r2SCAN meta-GGA gives an O atom (bonded to 1 Ga and 2 Zn; to 1 In, 1 Ga and 2 Zn without the defect; 3.01 Å from the defect) at interstitial H (charge +1; as a hydroxyl; nearest metals Ga at 2.3 Å, Ga at 2.5 Å, Ga at 2.5 Å, Ga at 2.9 Å and Zn at 3.0 Å) in amorphous In-Ga-Zn oxide (In:Ga:Zn = 2:3:1) (remark: such values missed their lab check; a learned potential made the glass; includes a lasting rearrangement of the glass; the sign means little, as η is near 1) a ¹⁷O QCC (C_Q) of -3.09 MHz and an EFG asymmetry parameter η of 0.95. LAK on r2SCAN geometries predicts that an O atom (bonded to 3 In and 1 Zn; 3.47 Å from the defect) at an O vacancy (charge +2; the missing O was bonded to 2 In and 1 Zn; nearest metals Zn at 1.5 Å, In at 2.1 Å, Zn at 2.7 Å, In at 2.9 Å and Zn at 3.1 Å) in amorphous oxide of In and Zn in the atomic ratio 2:1 (remark: such values missed their lab check; a learned potential made the glass; the sign means little, as η is near 1) has a ¹⁷O QCC (C_Q) of -2.29 MHz. r2SCAN meta-GGA predicts that an O atom (bonded to 3 Ga; 3.71 Å from the defect) at interstitial H (charge -1; as a hydroxyl; nearest metals Ga at 2.6 Å, Ga at 2.6 Å, In at 2.6 Å, Ga at 2.6 Å and In at 2.7 Å) in non-crystalline In–Ga–Zn oxide with [In]:[Ga]:[Zn] = 3:2:1 (remark: such values missed their lab check; a learned potential made the glass; it may ionize in a larger cell; metals trap two of the electrons, and in HSE06 such forms are almost never as stable as charge +1) has a ¹⁷O QCC (C_Q) of 6.28 MHz and an EFG asymmetry parameter η of 0.25.